Calculations on AlGaBa3Ge2 [Imm2] with r²SCAN yield an intrinsic resistivity at 300 K of 100 μΩ-cm.

With r2SCAN + SOC, we obtain for SnZnMgSe4 [I-4] a relaxation-time-normalized electrical conductivity of the undoped crystal at 900 K of 0.00021 ×10¹⁸ per Ω m s.

With r2SCAN + SOC, we obtain for holes in BeCdTe2 [I-42d] a thermopower S with 1e+18 carriers/cm³ at room temperature of 453 μV K⁻¹, a thermopower S with 1e+19 carriers/cm³ at room temperature of 263 μV K⁻¹, a thermopower S with 1e+20 carriers/cm³ at room temperature of 105 μV K⁻¹ and a thermopower S with 1e+21 carriers/cm³ at room temperature of 32 μV K⁻¹.

With HSE06 + SOC, we obtain for holes in AgC6F5 [Cmcm] a highest power factor normalised by the relaxation time at room temperature of 7.3 ×10¹⁰ W/(m K² s), a highest power factor normalised by the relaxation time at 600 K of 16 ×10¹⁰ W/(m K² s) and a highest power factor normalised by the relaxation time at 900 K of 21 ×10¹⁰ W/(m K² s).

Calculations on BiLaO3 [C2/c] with r²SCAN yield an electronic dielectric constant of 4.17, a refractive index n of 2.04, a birefringence magnitude of 0.102, a reflectance R (hν < Eg) of 0.117, an αe of 11.8 Å³ per formula unit and a highest polar longitudinal optical phonon frequency of 602 cm-1.

Calculations on vanadium(III) nitride [I4_1md] with r²SCAN yield an averaged V self-IFC of 433 N/m and an averaged N self-IFC of 287 N/m.

With r2SCAN + SOC, we obtain for electron carriers in hexagonal terbium(III) hydride (remark: The undoped crystal's own electrons and holes change the coefficient by 10 μV/K or more up to 10¹⁹ per cm³ at 300 K, up to 10¹⁹ at 600 K and up to 10²⁰ at 900 K, and the second set's often at heavier doping and lower temperature too. Those values, of which some even have their sign reversed, hang on the gap, and on giving electrons and holes the same relaxation time. r2SCAN can close a real gap. In the DFT code and without spin-orbit coupling, HSE06 gives these bands a gap of 0.27 eV) a thermopower S with 1e+18 carriers/cm³ at 900 K of 12 μV K⁻¹, a thermopower S with 1e+19 carriers/cm³ at 900 K of -17 μV K⁻¹ and a thermopower S with 1e+20 carriers/cm³ at 900 K of -124 μV K⁻¹.

With r2SCAN+rVV10, we obtain for Ge3TeSe2 [P3m1] (at 300 K) a median free path ℓ of the phonons that carry heat of 7.8 nm, a median velocity of the phonons responsible for heat conduction of 1.7 km s⁻¹ and a median phonon scattering time for heat-carrying modes of 4.6 ps.